Calculated properties

[r²SCAN with HSE06's shift] non-crystalline Ga30Ge28Se42 (remark: a learned potential made the glass; this method failed a lab check: Tauc gap, between like materials): calculated optical band gap (Tauc) = 1.05 eV